DFT results

* stack of nitrided SiO2 on Si(110), interface no. 1: TASK (remark: one small model of the interface; the same calculation in HSE06 missed its lab check) valence band edge of Si relative to that of amorphous SiO2 3.28 eV, electron barrier height from the Si CBM to the amorphous SiO2 CBM 4.22 eV